Formula & Symmetry & Case & lab value & Functional & Remark & Result \\
\hline
Cl1 Co2 F3 & P4$_2$/m, #84 & - & - & r2SCAN+U+rVV10 & - & formation enthalpy -1.99 eV per atom \\
K2 P1 & R$\bar{3}$m, #166 & - & - & r2SCAN+rVV10 & - & magnetization M 0.00 Bohr magnetons per atom \\
Co1 Mn2 O6 W1 & P$\bar{1}$, #2 & - & - & r2SCAN+U & - & density ρ 6.40 g/cm³; decomposition energy ΔE$_d$ (compound minus competing phases) 45 meV atom⁻¹ \\
(10$\bar{1}$2) Ga1 Ir1 Mn1 surface & P6$_3$/mmc, #194 & - & - & r2SCAN & - & work function φ 4.63 eV \\
Al1 O5 Sc1 Ti1 & Pnma, #62 & - & - & r2SCAN & - & decomposition energy ΔE$_d$ (compound minus competing phases) -1 meV atom⁻¹; cohesive energy 6.80 eV per atom \\
N1 Na1 O6 Sb2 Si2 & R32, #155 & - & - & derived from diffusion Monte Carlo on cohesion (with LDA's fixed nodes) and from the RPA on formation and cohesion (on r2SCAN's orbitals) & - & RPA underestimation of the cohesive energy 0.21 eV per atom \\
ScW & P4/nmm & - & - & r2SCAN & the magnetic order is undecided & maximum on-site magnetic moment 0.61 Bohr magnetons; J$_s$ 0.23 T; magnitude of the spin polarisation of the Fermi-level density of states 26 %; magnetic energy difference ΔE = E$_{other}$ − E$_{FM}$ (lowest-energy other order) 0.0 meV per magnetic atom \\
(111) Rh3 V5 surface & P$\bar{4}$m2, #115 & - & - & r2SCAN & - & surface energy σ 2.70 J/m2 \\
zinc thiogallate & Fd$\bar{3}$m, #227 & - & - & PBEsol & - & V/N 18.3 Å³/atom \\
C1 Ca1 Ta1 W1 & Cmcm, #63 & - & - & r2SCAN & - & V/N 20.0 Å³/atom \\
clinopyroxene ZnSiO3 & C2/c & - & - & r2SCAN & - & magnetization M 0.00 Bohr magnetons per atom \\
Al1 Ca1 Mg1 Na1 O12 Si4 & C2, #5 & - & - & HSE06 & - & calculated smallest direct gap 7.16 eV \\
magnesium tetraboride & Pnma, #62 & - & - & r2SCAN & - & bulk modulus K 165 GPa \\
Co1 Mo1 Pt2 & Pmma, #51 & - & - & r2SCAN & - & formation enthalpy -0.21 eV per atom \\
Fe1 Ge1 Mn1 & P$\bar{3}$m1, #164 & - & - & r2SCAN & - & turn angle per unit length of the magnetic spiral 252 ° per nm; real-space periodicity of the spiral magnetic order 14 angstrom; canting angle from collinear alignment of the spin spiral's closest spins that rotate relative to each other 67 degrees \\
InAl(OH)2F4 & Imma & - & - & HSE06 & - & magnetization M 0.00 Bohr magnetons per atom \\
beta-boron suboxide & - & - & B6O (R-3m): density 2.601 g/cm³ & r2SCAN & - & density ρ 2.63 g/cm³; decomposition energy ΔE$_d$ (compound minus competing phases) -41 meV atom⁻¹; cohesive energy 6.47 eV per atom \\
As1 B1 O3 & R3, #146 & - & - & derived from diffusion Monte Carlo on cohesion (with LDA's fixed nodes) and from the RPA on formation and cohesion (on r2SCAN's orbitals) & - & RPA underestimation of the cohesive energy 0.25 eV per atom \\
beta-quartz-type aluminum phosphate & - & - & AlPO4 (hexagonal, P3121): density 2.59 g/cm³ (298 K) & r2SCAN & - & density ρ 2.37 g/cm³; decomposition energy ΔE$_d$ (compound minus competing phases) 14 meV atom⁻¹; cohesive energy 5.90 eV per atom \\
Cd2 Mg1 Te4 Zn1 & I$\bar{4}$, #82 & - & - & r2SCAN & - & formation enthalpy -0.68 eV per atom \\
Cr1 Nb6 O7 & R$\bar{3}$, #148 & - & - & r2SCAN & - & shear modulus G 142 GPa; elastic modulus (E) 358 GPa \\
Cd1 Fr4 Po4 Sr1 & I222, #23 & compare: mixture & - & LDA against the same mixture relaxed again & - & LDA energy relative to the mixture of competing phases 49 meV atom⁻¹ \\
Bi2 Mg1 Pd1 & I4/mmm, #139 & - & - & r2SCAN+rVV10 & - & V/N 23.9 Å³/atom \\
Ga3 Nb5 & I4/mcm, #140 & - & - & PBEsol & - & density ρ 8.50 g/cm³; decomposition energy ΔE$_d$ (compound minus competing phases) 8 meV atom⁻¹; total DOS at the Fermi energy 0.59 per eV per atom \\